1. one Mo atom on free-standing graphene with a hexavacancy (one ring removed), at its final position after adsorption: r2SCAN+rVV10 (remark: this method missed its lab check) absolute out-of-plane displacement from the sheet mid-plane 0.00 Å